DFT results

PBEsol predicts that PbB2SiO6 [R-3] has a hole mass (harmonic mean over directions) of 1.439 m_e, a shear modulus (Hill average) of 65.77 GPa, a Young's modulus (Hill average) of 171.0 GPa, an elastic constant C11 of 345.9 GPa and an elastic constant C12 of 93.20 GPa. r²SCAN+D3(BJ) predicts that CaS2 [Cmcm] has a hole mass (harmonic mean over directions) of 0.545 m_e. r2SCAN predicts that Al2In2SnO8 [C2/m] (remark: doubtful) has a hole mass (harmonic mean over directions) of 3.970 m_e. PBEsol gives Ca2PdH4 [I4/mmm] a hole mass (harmonic mean over directions) of 0.878 m_e, a shear modulus (Hill average) of 32.07 GPa, a Young's modulus (Hill average) of 79.83 GPa, an elastic constant C11 of 105.4 GPa and an elastic constant C12 of 20.86 GPa. rev-vdW-DF2 gives Li2AgAuTiS4 [I222] a hole mass (harmonic mean over directions) of 0.706 m_e. HSE06 gives LaTiBiO6 [P312] (remark: doubtful) a hole mass (harmonic mean over directions) of 2.076 m_e. PBEsol gives RbSnAs [R3m] a hole mass (harmonic mean over directions) of 0.232 m_e, a shear modulus (Hill average) of 17.05 GPa, a Young's modulus (Hill average) of 42.38 GPa, an elastic constant C11 of 55.38 GPa and an elastic constant C12 of 17.30 GPa. SCAN+rVV10 gives CsRb2As [Fm-3m] a hole mass (harmonic mean over directions) of 0.870 m_e.